Compound	Symmetry	System	Method	Remark	top zone-centre optical mode [cm^-1]
Hg$_3$ZnTe$_4$	Pm	uniaxial strain ε = -3.6% along [100]	r²SCAN	without LO-TO splitting	177
In2Al4P3As3	P3m1	+2% biaxial strain in the (0001) plane, other dimensions held	PET-OMAD-S (machine-learned potential)	without LO-TO splitting	432
Na$_2$GeTeO$_6$	R$\bar{3}$	-	HSE06	without LO-TO splitting	865
InGa$_5$As$_6$	P3m1	lattice fixed to that of InGa$_5$P$_6$	MACE-MPA-0+D3(BJ) (machine-learned potential)	without LO-TO splitting	297
KSbS$_2$	P$\bar{3}$m1	-	r²SCAN	without LO-TO splitting	255
Sc$_3$Ga$_2$Al$_2$N$_7$	R$\bar{3}$m	lattice fixed to that of Sc$_3$In$_2$Al$_2$N$_7$	PET-OMat-S (machine-learned potential)	without LO-TO splitting	630
Ta$_9$Sn$_2$Pb	C2/m	under biaxial strain of -3.6% in the (100) plane	PBEsol	without LO-TO splitting	210
Hf3TiCN3	P4mm	-	PBEsol	without LO-TO splitting	625
Ti$_2$AgCu	P4mm	lattice fixed to that of Hf$_2$AgCu	PBEsol	without LO-TO splitting	242
GeHfO3	R3m	-	PBEsol	without LO-TO splitting	655
ZrPtSSe$_3$	Pm	-	GFN1-xTB (tight binding)	doubtful: it relaxed to a cell whose proportions differ from the given one's by over 8%; without LO-TO splitting	364
Ti$_2$Sn$_2$Te$_3$SSe$_4$	P1	-	SevenNet-l3i5 (machine-learned potential)	without LO-TO splitting	394